Ni<sub>2</sub>Rh (space group Cmcm) by r2SCAN meta-GGA → interband contribution to ε<sub>2</sub> at 0.5 eV 80, interband contribution to ε<sub>2</sub> at 0.75 eV 72, interband contribution to ε<sub>2</sub> at 1 eV 57, interband contribution to ε<sub>2</sub> at 1.25 eV 50, interband contribution to ε<sub>2</sub> at 1.5 eV 41, interband contribution to ε<sub>2</sub> at 2 eV 29
CaIn2Sb (space group P4/mmm) by r²SCAN+rVV10 → interband contribution to ε<sub>2</sub> at 3 eV 9.5, interband contribution to ε<sub>2</sub> at 5 eV 4.6
TaPd8Al2 (space group C2/m) by r2SCAN meta-GGA → interband contribution to ε<sub>2</sub> at 0.5 eV 88, interband contribution to ε<sub>2</sub> at 0.75 eV 47, interband contribution to ε<sub>2</sub> at 1 eV 34, interband contribution to ε<sub>2</sub> at 1.25 eV 27, interband contribution to ε<sub>2</sub> at 1.5 eV 25, interband contribution to ε<sub>2</sub> at 2 eV 25
NbWIrPt (space group Pmmm) by r2SCAN meta-GGA → interband contribution to ε<sub>2</sub> at 0.5 eV 33, interband contribution to ε<sub>2</sub> at 0.75 eV 27, interband contribution to ε<sub>2</sub> at 1 eV 23, interband contribution to ε<sub>2</sub> at 1.25 eV 23, interband contribution to ε<sub>2</sub> at 1.5 eV 28, interband contribution to ε<sub>2</sub> at 2 eV 34
La<sub>10</sub>Ga<sub>3</sub>Bi<sub>3</sub> (space group P-62m) by r2SCAN meta-GGA → interband contribution to ε<sub>2</sub> at 0.5 eV 34, interband contribution to ε<sub>2</sub> at 0.75 eV 24, interband contribution to ε<sub>2</sub> at 1 eV 28, interband contribution to ε<sub>2</sub> at 1.25 eV 27, interband contribution to ε<sub>2</sub> at 1.5 eV 23, interband contribution to ε<sub>2</sub> at 2 eV 16
PtRhTe2 (space group R3m) by r²SCAN+rVV10 → interband contribution to ε<sub>2</sub> at 3 eV 7.8, interband contribution to ε<sub>2</sub> at 5 eV 4.9
YbAl<sub>2</sub>Ge<sub>2</sub> (space group P-3m1) by r2SCAN meta-GGA → interband contribution to ε<sub>2</sub> at 3 eV 23, interband contribution to ε<sub>2</sub> at 5 eV 13
TbHg (space group Pm-3m) by r2SCAN meta-GGA → interband contribution to ε<sub>2</sub> at 0.5 eV 21, interband contribution to ε<sub>2</sub> at 0.75 eV 15, interband contribution to ε<sub>2</sub> at 1 eV 16, interband contribution to ε<sub>2</sub> at 1.25 eV 22, interband contribution to ε<sub>2</sub> at 1.5 eV 19, interband contribution to ε<sub>2</sub> at 2 eV 16
Ca<sub>7</sub>Sn<sub>3</sub>N<sub>2</sub> (space group Cmmm) by r2SCAN meta-GGA → interband contribution to ε<sub>2</sub> at 0.5 eV 13, interband contribution to ε<sub>2</sub> at 0.75 eV 5.5, interband contribution to ε<sub>2</sub> at 1 eV 5.4, interband contribution to ε<sub>2</sub> at 1.25 eV 7.7, interband contribution to ε<sub>2</sub> at 1.5 eV 16, interband contribution to ε<sub>2</sub> at 2 eV 11
TaNb3Mn4 (space group P4/mmm) by r2SCAN meta-GGA → interband contribution to ε<sub>2</sub> at 0.5 eV 4.4, interband contribution to ε<sub>2</sub> at 0.75 eV 2.7, interband contribution to ε<sub>2</sub> at 1 eV 13, interband contribution to ε<sub>2</sub> at 1.25 eV 24, interband contribution to ε<sub>2</sub> at 1.5 eV 34, interband contribution to ε<sub>2</sub> at 2 eV 45
NbIr<sub>6</sub>Zn<sub>5</sub> (space group Cmmm) by r2SCAN meta-GGA → interband contribution to ε<sub>2</sub> at 3 eV 21, interband contribution to ε<sub>2</sub> at 5 eV 8.4
LaMg2Al9 (space group R-3m) by r2SCAN meta-GGA → interband contribution to ε<sub>2</sub> at 0.5 eV 134, interband contribution to ε<sub>2</sub> at 0.75 eV 109, interband contribution to ε<sub>2</sub> at 1 eV 75, interband contribution to ε<sub>2</sub> at 1.25 eV 52, interband contribution to ε<sub>2</sub> at 1.5 eV 42, interband contribution to ε<sub>2</sub> at 2 eV 28
LaMgSiH (space group P4/nmm) by r2SCAN meta-GGA → interband contribution to ε<sub>2</sub> at 0.5 eV 3.9, interband contribution to ε<sub>2</sub> at 0.75 eV 8.4, interband contribution to ε<sub>2</sub> at 1 eV 17, interband contribution to ε<sub>2</sub> at 1.25 eV 20, interband contribution to ε<sub>2</sub> at 1.5 eV 18, interband contribution to ε<sub>2</sub> at 2 eV 23
Sc8GeTe4Se3 (space group R-3m) by r2SCAN meta-GGA → interband contribution to ε<sub>2</sub> at 0.5 eV 34, interband contribution to ε<sub>2</sub> at 0.75 eV 8.5, interband contribution to ε<sub>2</sub> at 1 eV 7.3, interband contribution to ε<sub>2</sub> at 1.25 eV 16, interband contribution to ε<sub>2</sub> at 1.5 eV 10, interband contribution to ε<sub>2</sub> at 2 eV 7.6
Ca2CoAl4Ge2 (space group I4/mmm) by r2SCAN meta-GGA → interband contribution to ε<sub>2</sub> at 3 eV 14, interband contribution to ε<sub>2</sub> at 5 eV 11
YCu<sub>2</sub>GaGe (space group P4/nmm) by r2SCAN meta-GGA → interband contribution to ε<sub>2</sub> at 3 eV 12, interband contribution to ε<sub>2</sub> at 5 eV 8.0